Simulation summary

| crystal | space group | functional | shear modulus [GPa] | Young modulus [GPa] |
|---|---|---|---|---|
| Ti₃MoMn₄ | Im3̄m, cubic | r2SCAN meta-GGA | 73 | 193 |
| SiAs4O12 | P21/c | r2SCAN meta-GGA | 64.4 | 148 |
| K₂Fe₅Ge₆O₁₉(OH)₃ | P3, trigonal | r2SCAN+U | 72 | 187 |
| MnFeF6 | P-1 | r2SCAN+U | 34 | 75 |